Computed values

1. quartz-type GeO2, P_{Ge}–Y_{Ge}, charge 0, atom: Y with 4 O at 2.08 to 2.20 Å, part of the defect: PBEsol ΔSCF on r2SCAN geometries (remark: such values missed their lab check, which had only other elements) Y 3d binding energy minus that of yttrium substituting for germanium in charge state -1 0.93 eV